With r2SCAN, we obtain for Si self-diffusion along the Σ5 (310)[001] symmetric tilt grain boundary in diamond-cubic Si (charge 0) (remark: not checked against measurements) an E^f$_{SIA}$ (Si) of 2.87 eV.